DFT results

r2SCAN+rVV10 predicts that Mn_4/F-TiN(111) (full F layer on the next N sites) (most stable structure located, not reacted with the substrate) (remark: this method missed its lab check; rests on an intact structure that is metastable against reacting with the surface; an idealized termination) has a cluster binding energy per atom vs. separated adatoms on the surface (positive = bound) of 1.19 eV, a binding energy of one atom to the rest of the adsorbed cluster, relative to an isolated adatom (positive if bound) of 2.15 eV, an energy released per atom on forming the adsorbed cluster from free gas-phase atoms (positive if exothermic) of 1.34 eV and an E_frag (2 + 2 atoms, fragments adsorbed) of 2.12 eV. r2SCAN+rVV10 gives Ta_2 on H-terminated Si(100)-(2×1), one H per dimer atom (putative ground state, reactive adsorption included) (remark: this method missed its lab check; an atom lies within the surface; includes the cost of raising sunken adatoms to the surface; it reacts with the surface, and a lower structure may well be missing) a cluster binding energy per atom vs. separated adatoms on the surface (positive = bound) of 0.65 eV. DFT (PBEsol) predicts that a 3-atom Sb cluster on Ru(0001) covered by a full monolayer of H in fcc hollow sites (most stable structure located, not reacted with the substrate) (remark: the same calculation in r2SCAN+rVV10 missed its lab check; includes the adatoms' reaction with the surface's H) has a cluster binding energy per atom vs. separated adatoms on the surface (positive = bound) of -0.04 eV and a binding energy of one atom to the rest of the adsorbed cluster, relative to an isolated adatom (positive if bound) of -0.11 eV. DFT (PBEsol) predicts that Zn_5 cluster adsorbed on Cu(111) (most stable structure located, not reacted with the substrate) (remark: the same calculation in r2SCAN+rVV10 missed its lab check; a larger cell may hold a lower, longer shape) has a cluster binding energy per atom vs. separated adatoms on the surface (positive = bound) of 0.12 eV, a binding energy of one atom to the rest of the adsorbed cluster, relative to an isolated adatom (positive if bound) of 0.33 eV, a formation energy per atom relative to the bulk metal of 0.04 eV, an energy released per atom on forming the adsorbed cluster from free gas-phase atoms (positive if exothermic) of 1.54 eV and an E_frag (3 + 2 atoms, fragments adsorbed) of 0.34 eV. rev-vdW-DF2 gives a 4-atom Pd cluster on bare wurtzite ZnO(10-10) (lowest form found, unreacted with the surface) (remark: the same calculation in r2SCAN+rVV10 missed its lab check) a cluster binding energy per atom vs. separated adatoms on the surface (positive = bound) of 0.71 eV, a binding energy of one atom to the rest of the adsorbed cluster, relative to an isolated adatom (positive if bound) of 1.13 eV, a formation energy per atom relative to the bulk metal of 1.35 eV, an energy released per atom on forming the adsorbed cluster from free gas-phase atoms (positive if exothermic) of 2.67 eV and an E_frag (2 + 2 atoms, fragments adsorbed) of 1.85 eV. r2SCAN+rVV10 gives a 6-atom Sn cluster on W(110), with half a layer of O in threefold hollows (2×1) (lowest form found, unreacted with the surface) (remark: this method missed its lab check; the flat form isn't level) a cluster binding energy per atom vs. separated adatoms on the surface (positive = bound) of -0.01 eV, a binding energy of one atom to the rest of the adsorbed cluster, relative to an isolated adatom (positive if bound) of 0.12 eV, an energy released per atom on forming the adsorbed cluster from free gas-phase atoms (positive if exothermic) of 3.57 eV and an E_frag (3 + 3 atoms, fragments adsorbed) of -0.10 eV. RPBE gives Pd_3/CoSi2(111) (bare, Si-Co-Si-terminated) (most stable structure located, not reacted with the substrate) (remark: the same calculation in r2SCAN+rVV10 missed its lab check) a cluster binding energy per atom vs. separated adatoms on the surface (positive = bound) of -0.50 eV and an energy released per atom on forming the adsorbed cluster from free gas-phase atoms (positive if exothermic) of 3.65 eV. r2SCAN+rVV10 gives Pd cluster with 5 atoms on a free-standing MoS2 single layer containing V_S at one in 16 top S sites (most stable structure located, not reacted with the substrate) (remark: this method missed its lab check; each separated part has a vacancy of its own) a cluster binding energy per atom vs. separated adatoms on the surface (positive = bound) of -1.25 eV, a binding energy of one atom to the rest of the adsorbed cluster, relative to an isolated adatom (positive if bound) of -1.44 eV and an E_frag (3 + 2 atoms, fragments adsorbed) of -0.95 eV. r2SCAN+rVV10 predicts that Re_4 cluster adsorbed on Ir(111) (most stable structure located, not reacted with the substrate) (remark: this method missed its lab check) has a cluster binding energy per atom vs. separated adatoms on the surface (positive = bound) of 0.87 eV, a binding energy of one atom to the rest of the adsorbed cluster, relative to an isolated adatom (positive if bound) of 1.14 eV, a formation energy per atom relative to the bulk metal of 1.54 eV, an energy released per atom on forming the adsorbed cluster from free gas-phase atoms (positive if exothermic) of 6.42 eV and an E_frag (2 + 2 atoms, fragments adsorbed) of 2.10 eV. r2SCAN+rVV10 gives a 4-atom magnesium cluster on the bare (001) face of β-Mo2N (most stable structure located, not reacted with the substrate) (remark: this method missed its lab check; a larger cell may hold a lower, longer shape; the slab's magnetism may be an artefact) a cluster binding energy per atom vs. separated adatoms on the surface (positive = bound) of 0.39 eV, a binding energy of one atom to the rest of the adsorbed cluster, relative to an isolated adatom (positive if bound) of 0.78 eV, a formation energy per atom relative to the bulk metal of -0.43 eV, an energy released per atom on forming the adsorbed cluster from free gas-phase atoms (positive if exothermic) of 2.25 eV and an E_frag (2 + 2 atoms, fragments adsorbed) of 0.84 eV. DFT (PBEsol) gives Co2 cluster adsorbed on clean GaN(10-10) (most stable structure located, not reacted with the substrate) (remark: the same calculation in r2SCAN+rVV10 missed its lab check; the intact adatom is only metastable) a cluster binding energy per atom vs. separated adatoms on the surface (positive = bound) of 0.70 eV and a binding energy of one atom to the rest of the adsorbed cluster, relative to an isolated adatom (positive if bound) of 1.39 eV. rev-vdW-DF2 predicts that 5-atom rhenium nucleus on α-cristobalite SiO2(101) bearing 4.9 single (non-geminal) silanols per nm² (most stable structure located, not reacted with the substrate) (remark: the same calculation in r2SCAN+rVV10 missed its lab check; may include a change of the surface itself; rests on an intact structure that is metastable against reacting with the surface) has a cluster binding energy per atom vs. separated adatoms on the surface (positive = bound) of 3.91 eV, a binding energy of one atom to the rest of the adsorbed cluster, relative to an isolated adatom (positive if bound) of 4.98 eV, a formation energy per atom relative to the bulk metal of 3.91 eV, an energy released per atom on forming the adsorbed cluster from free gas-phase atoms (positive if exothermic) of 4.17 eV and an E_frag (3 + 2 atoms, fragments adsorbed) of 5.90 eV. HSE06+D3(BJ)//r2SCAN+rVV10 gives Sb_4 on clean Ge(100)-p(2×2) with buckled dimers (most stable structure located, not reacted with the substrate) (remark: the same calculation in r2SCAN+rVV10 missed its lab check; may include a change of the surface itself; the intact adatom is only metastable) a cluster binding energy per atom vs. separated adatoms on the surface (positive = bound) of 0.68 eV. r2SCAN+rVV10 gives Bi_2 cluster adsorbed on Rh(111) (most stable structure located, not reacted with the substrate) (remark: this method missed its lab check; the slab's magnetism may be an artefact) a cluster binding energy per atom vs. separated adatoms on the surface (positive = bound) of 0.01 eV, a binding energy of one atom to the rest of the adsorbed cluster, relative to an isolated adatom (positive if bound) of 0.02 eV and an energy released per atom on forming the adsorbed cluster from free gas-phase atoms (positive if exothermic) of 4.35 eV. RPBE predicts that an adsorbed 2-atom Mg cluster on the bare NiSi(010) surface, indexed in Pnma with the shortest axis as b (most stable structure located, not reacted with the substrate) (remark: the same calculation in r2SCAN+rVV10 missed its lab check; the thin slab distorts; the surface is metastable, as it has a lower form) has a cluster binding energy per atom vs. separated adatoms on the surface (positive = bound) of -0.02 eV, a binding energy of one atom to the rest of the adsorbed cluster, relative to an isolated adatom (positive if bound) of -0.05 eV, a formation energy per atom relative to the bulk metal of -0.64 eV and an energy released per atom on forming the adsorbed cluster from free gas-phase atoms (positive if exothermic) of 1.98 eV. DFT (PBEsol) predicts that a 4-atom Sb cluster on 4H-SiC(0001), with one H on each top Si atom (lowest form found, unreacted with the surface) (remark: the same calculation in r2SCAN+rVV10 missed its lab check; rests on an intact structure that is metastable against reacting with the surface) has a cluster binding energy per atom vs. separated adatoms on the surface (positive = bound) of 2.59 eV and a binding energy of one atom to the rest of the adsorbed cluster, relative to an isolated adatom (positive if bound) of 4.29 eV. rev-vdW-DF2 gives a 2-atom Co cluster on bare bixbyite In2O3(111) (lowest form found, including any reaction with the surface) (remark: the same calculation in r2SCAN+rVV10 missed its lab check; it reacts with the surface, and a lower structure may well be missing) a cluster binding energy per atom vs. separated adatoms on the surface (positive = bound) of 0.07 eV, a formation energy per atom relative to the bulk metal of 1.45 eV and an energy released per atom on forming the adsorbed cluster from free gas-phase atoms (positive if exothermic) of 3.72 eV. r2SCAN+rVV10 gives a 6-atom W cluster on the bare m-WO3(001) surface (most stable structure located, not reacted with the substrate) (remark: this method missed its lab check; may include a change of the surface itself; an atom lies within the surface; includes the cost of raising sunken adatoms to the surface; rests on an intact structure that is metastable against reacting with the surface) a cluster binding energy per atom vs. separated adatoms on the surface (positive = bound) of -0.42 eV and a binding energy of one atom to the rest of the adsorbed cluster, relative to an isolated adatom (positive if bound) of -0.47 eV. DFT (PBEsol) predicts that Sb_4 cluster adsorbed on Al(111) (most stable structure located, not reacted with the substrate) (remark: the same calculation in r2SCAN+rVV10 missed its lab check) has a cluster binding energy per atom vs. separated adatoms on the surface (positive = bound) of -0.16 eV, a binding energy of one atom to the rest of the adsorbed cluster, relative to an isolated adatom (positive if bound) of -0.29 eV, an energy released per atom on forming the adsorbed cluster from free gas-phase atoms (positive if exothermic) of 3.40 eV and an E_frag (2 + 2 atoms, fragments adsorbed) of -0.15 eV. RPBE gives Re_2 cluster adsorbed on Co(0001) (most stable structure located, not reacted with the substrate) (remark: the same calculation in r2SCAN+rVV10 missed its lab check) a cluster binding energy per atom vs. separated adatoms on the surface (positive = bound) of 0.75 eV, a binding energy of one atom to the rest of the adsorbed cluster, relative to an isolated adatom (positive if bound) of 1.51 eV, a formation energy per atom relative to the bulk metal of 2.45 eV and an energy released per atom on forming the adsorbed cluster from free gas-phase atoms (positive if exothermic) of 4.59 eV. DFT (PBEsol) predicts that Mg_4 supported on single-layer h-BN (most stable structure located, not reacted with the substrate) (remark: the same calculation in r2SCAN+rVV10 missed its lab check; a larger cell may hold a lower, longer shape) has a cluster binding energy per atom vs. separated adatoms on the surface (positive = bound) of 0.43 eV, a binding energy of one atom to the rest of the adsorbed cluster, relative to an isolated adatom (positive if bound) of 1.03 eV, a formation energy per atom relative to the bulk metal of 1.22 eV, an energy released per atom on forming the adsorbed cluster from free gas-phase atoms (positive if exothermic) of 0.50 eV and an E_frag (2 + 2 atoms, fragments adsorbed) of 1.37 eV. r2SCAN+rVV10 predicts that a 3-atom W cluster on the bare m-ZrO2(-111) surface (most stable structure located, not reacted with the substrate) (remark: this method missed its lab check; rests on an intact structure that is metastable against reacting with the surface) has a cluster binding energy per atom vs. separated adatoms on the surface (positive = bound) of 2.21 eV, a binding energy of one atom to the rest of the adsorbed cluster, relative to an isolated adatom (positive if bound) of 3.65 eV, a formation energy per atom relative to the bulk metal of 3.70 eV and an energy released per atom on forming the adsorbed cluster from free gas-phase atoms (positive if exothermic) of 4.65 eV. rev-vdW-DF2 gives Sb_2 cluster on hydroxylated α-Al2O3(0001) with 15.3 bridging OH groups per nm² (most stable structure located, not reacted with the substrate) (remark: the same calculation in r2SCAN+rVV10 missed its lab check; the flat form isn't level) a cluster binding energy per atom vs. separated adatoms on the surface (positive = bound) of 1.32 eV, a binding energy of one atom to the rest of the adsorbed cluster, relative to an isolated adatom (positive if bound) of 2.64 eV and an energy released per atom on forming the adsorbed cluster from free gas-phase atoms (positive if exothermic) of 1.93 eV. rev-vdW-DF2 gives Pd6 cluster adsorbed on clean GaAs(110) (most stable structure located, not reacted with the substrate) (remark: the same calculation in r2SCAN+rVV10 missed its lab check; an atom lies within the surface; a larger cell may hold a lower, longer shape; rests on an intact structure that is metastable against reacting with the surface) a cluster binding energy per atom vs. separated adatoms on the surface (positive = bound) of 0.03 eV, a formation energy per atom relative to the bulk metal of 0.41 eV, an energy released per atom on forming the adsorbed cluster from free gas-phase atoms (positive if exothermic) of 3.61 eV and an E_frag (3 + 3 atoms, fragments adsorbed) of 0.40 eV.